sulvanite Cu3NbS4 [P-43m] by DFT (r2SCAN) => frequency of the lowest Γ-point optical mode (negative values denote imaginary frequencies) 76.88 cm⁻¹
chalcopyrite CuInSe2 by PBE+D3 => calculated Eg 0.00 eV; vs observed: band gap = 1.0 eV (chalcopyrite, direct)